Calculated properties

compound  space group  case  method  remark  result
SnSSe  -  sheet, +1.2% uniaxial strain along a shortest lattice vector  PBEsol+SOC  doubtful  E$_{vac}$ − E$_{VBM}$ 6.3 eV
hexagonal MoBr$_3$ (molybdenum bromide)  P6$_3$/mcm  +1.6% biaxial (10$\bar{1}$0) strain at constant perpendicular cell length  PBE+D3(BJ)  -  DOS within ~0.2 eV of E$_F$ 0.137 states/eV per atom; spin polarisation near the Fermi level 26.98 %; highest spin moment of any atom 1.770 Bohr magnetons; ΔE vs. the undeformed cell 2.318 meV atom⁻¹; average of the two in-plane principal stresses (tension taken as positive) 0.915 GPa
LiBiO3  R-3c  -  SevenNet-0+D3(BJ) (machine-learned potential)  without LO-TO splitting  highest phonon wavenumber at q = 0 (without LO–TO splitting) 600 cm⁻¹
Nb3AsP2  C2  -  r²SCAN  -  atomic volume 16 Å3/atom